gas-phase reaction PMe2(SiH3) → PMe2 + SiH3; CCSD(T)//PBE0-D3(BJ); enthalpy of bond dissociation at 298 K: 282.6 kJ mol⁻¹
gaseous trimethoxy(propyl)silane (Si(nPr)(OMe)3), C atom (bonded to 2 H, C and Si), isolated molecule; HSE06 ΔSCF on r²SCAN+rVV10 geometries; vacuum-referenced C 1s core-level binding energy calibrated against one experimental peak: 289.83 eV; C 1s chemical shift referenced to the carbon atom bonded to 4 H in the free CH4 molecule: -1.01 eV
clean Si(001)-2×1 with rebonded SB steps, reaction NH3(g) → NH2* + H* (dissociative adsorption) at two neighbouring rebonded atoms at a step's foot (bare Si and bare Si), 4.73 nm² cell; r²SCAN+rVV10 (remark: not checked against measurements; other bonds change too; the steps were kept buckled, though a level form with spins is lower in some methods); E_ads before reaction (negative = bound): -1.67 eV; reaction energy ΔE, separated reactants → product: -2.56 eV
SiH3Cl adsorbed on (112)-oriented, Si-terminated tetragonal MoSi2 after prior adsorption of 12.1 O atoms/nm², 1.24 nm² cell; optB88-vdW//rev-vdW-DF2 (remark: the same calculation in rev-vdW-DF2 missed its lab check on clean surfaces; the surface itself rearranges; the layer has a lower arrangement that the search missed; may include a further rebuilding of the surface; it binds differently on the clean surface); change in adsorption energy relative to the clean surface (positive = weaker binding): -0.26 eV